Computed values

| compound | symmetry | system | theory | remark | result |
|---|---|---|---|---|---|
| V3C2(0001) surface | R-3c | C termination above 3 V | r²SCAN | - | outer atoms move out from slab middle (C) -0.16 Å |
| C7H6CuN5 | P21 | - | HSE06 | - | calculated layer band gap 3.01 eV |
| Ni3Sn2 | Pnma | (101) surface, ending in Sn over 2 Ni | r²SCAN | - | tensile surface stress averaged over directions 2.0 N/m |
| Ti4GeSi7 | P-1 | (001) surface, ending in 2 Ti over 2 Si and GeSi | r²SCAN | - | tensile surface stress averaged over directions 1.3 N/m |
| LaTi0.625Y0.375O3 | Pnma | chemically disordered alloy | r²SCAN+U | - | mean sizes of spin moments in atomic spheres (Ti) 0.66 μB |
| tetragonal ZnNi(100) surface | - | a half-occupied layer of Ni termination above Zn | r²SCAN | - | work function 4.0 eV |
| CrTeSe | C2/m | - | r²SCAN+rVV10 | - | net moment 0.8 μB per atom |
| Y2SrSi3O10 | P-1 | P_Si, 2i site at (0.38, 0.76, 0.63) | r²SCAN with HSE06 band edges | further charges may be stable | transition level above valence band (+1/-1) 5.24 eV; transition level below conduction band (+1/-1) 1.58 eV |
| β-silicon nitride | P63/m | P_Si-Ti_Si complex | r²SCAN | some electrons of P_Si–Ti_Si(-5) may be the host's own; P_Si–Ti_Si(-5) may not be converged; some electrons of P_Si(-3) may be the host's own | binding energy (positive if they attract) (P_Si(-3) + Ti_Si(-2) → P_Si–Ti_Si(-5)) -0.81 eV |
| aluminum vanadate | I-4 | Mg_Al | r²SCAN with HSE06 band edges | further charges may be stable | unpaired electrons (charge 0) 1; unpaired electrons (charge -1) 0.00 |
| dithallium tritelluride(001) surface | C2/c | a half-occupied layer of Te termination above Te and Tl, from the bulk band edges | r²SCAN+rVV10 | - | electron affinity 4.1 eV |
| beta-gallium oxide | - | Be_Ga-Sn_Ga complex | HSE06 | shallow levels aren't counted | highest stable charge 1 e; lowest stable charge 0 e |